Calculated properties

MoCrV2 (P4/mmm, #123), same cell size and shape as V2CrMn by LDA -> electronic density of states near the Fermi level (within about 0.2 eV) 0.610 states/eV per atom, Fermi velocity averaged over the Fermi surface 6.824 10⁵ m/s, largest local magnetic moment (spin contribution) 0.000 μ_B